According to r²SCAN, a Ga atom (bonded to 4 O; 3.50 Å from the defect) at an O vacancy holding one H (charge -1; as H on metal; the missing O was bonded to 1 In, 1 Ga and 1 Zn; nearest metals In at 1.6 Å, Zn at 1.9 Å, Ga at 2.1 Å, Ga at 3.1 Å and Ga at 3.3 Å) in amorphous In-Ga-Zn oxide (In:Ga:Zn = 1:2:1) (remark: such values missed their lab check; a learned potential made the glass; it may ionize in a larger cell; metals trap two of the electrons, and in HSE06 such forms are almost never as stable as charge +1; includes a lasting rearrangement of the glass; the sign means little, as η is near 1) has a gallium-71 quadrupolar coupling C_Q of 13.5 MHz and a η_Q of 0.91. According to LAK on r2SCAN geometries, a Ga atom (bonded to 4 O at 1.83 to 1.90 Å) in amorphous Ga-Zn-O with Ga:Zn = 5:1 (melt-quench model no. 5, without defects) (remark: such values missed their lab check; a learned potential made the glass; the sign means little, as η is near 1) has a gallium-71 quadrupolar coupling C_Q of 18.3 MHz. According to r²SCAN, a Ga atom (bonded to 5 O; 3.37 Å from the defect) at an O vacancy with one H 2.2 Å away (charge -1; as H on metal; the missing O was bonded to 1 In, 1 Ga and 2 Zn; the metals nearest to the vacant site are Ga at 1.7 Å, Zn at 1.8 Å, Zn at 2.3 Å, In at 2.4 Å and Zn at 2.9 Å) in a-InGaZnO4 model prepared by cooling at 3 K/ps (remark: such values missed their lab check; a learned potential made the glass; metals trap two of the electrons, and in HSE06 such forms are almost never as stable as charge +1) has a gallium-71 quadrupolar coupling C_Q of -5.2 MHz and a η_Q of 0.44. At the HSE06 on r2SCAN geometries level, a Ga atom (bonded to 4 O; 3.54 Å from the defect) at an O vacancy holding one H (charge +1; as H on metal; the missing O was bonded to 1 In and 3 Ga; nearest metals Ga at 1.9 Å, Ga at 2.1 Å, Ga at 2.5 Å, In at 2.5 Å and Ga at 3.2 Å) in non-crystalline In–Ga–Zn oxide with [In]:[Ga]:[Zn] = 1:4:1 (remark: such values missed their lab check; a learned potential made the glass) shows a gallium-71 quadrupolar coupling C_Q of 13.9 MHz.